DFT results

Task: estimate the r2SCAN+rVV10 result for Be2SiTe4 in I-4.
Answer: net moment 0.0 μB/atom

Q: What does r2SCAN+rVV10 give for K5Ge2Se5 in P-1?
A: The net moment is 0.0 μB/atom.

Q: What does r2SCAN give for Cu3Ga3Al in P3m1?
A: The net moment is 0.0 μB/atom.

Q: What does r2SCAN give for NbTcGa2Al8 in P312?
A: The net moment is 0.0 μB/atom.

Task: estimate the HSEsol result for Rb2Sn4TeCl8 in P-1.
Answer: net moment 0.0 μB/atom

Task: estimate the PBE0 result for double perovskite strontium aluminum tantalate.
Answer: net moment 0.0 μB/atom

Q: What does PBEsol give for Li5Sc2Ti6C3 in R-3m?
A: The net moment is 0.0 μB/atom.

Task: estimate the HSE06 result for SrZn2TiTaN5 in Cc.
Answer: net moment 0.0 μB/atom